r2SCAN+rVV10 run on C17H14BFN2O2 (P21, no. 4) finished: electron mass (along b) = 2.9 m_e